DFT results

r²SCAN run on hexagonal Ir2Eu2Br (space group P-6m2) (remark: the magnetic order is undecided) finished: maximum atomic magnetic moment μ_max = 6.79 μ_B, saturation magnetization = 1.12 T, absolute value of the spin polarization at EF = 82 %
VASP (PBEsol) with Borisov's relation run on Cu with 0.15% Nb, 120 nm grains and Σ5(310) boundaries finished: activation energy for diffusion of matrix atoms in the solute-covered GB = 1.36 eV, grain-interior solute concentration = 0.056 at%, E_seg = -1.38 eV, log10(lifetime in hrs) = 5.29
Our DFT code (PBEsol) run on InAs: InAs with 4 As added, in charge state +1, structure 5ea8c6 finished: energy relative to the initial configuration = 0.59 eV
GGA-PBE run on hexagonal Ta2CsSe4 (space group P-6m2) finished: ρ = 6.86 g/cm³, E_coh per atom = 4.92 eV/atom, DOS(EF) = 0.37 per eV per atom
r²SCAN run on LaRh3Si2 (space group Imma) finished: cell volume per atom = 16.4 Å3/atom
BEEF-vdW run on ZrCu4Al8 (space group I4/mmm) finished: enthalpy of formation = -0.25 eV/atom
r²SCAN run on RuIr2Si2 (space group P-3m1) finished: ρ = 12.86 g/cm³, energy above the convex hull of competing phases = 35 meV/atom, E_coh per atom = 6.57 eV/atom, DOS(EF) = 0.52 per eV per atom
r2SCAN+rVV10 run on orthorhombic InHoCl6 (space group F222) (remark: 4f moments left out) finished: total magnetic moment per atom = 0.00 Bohr magnetons per atom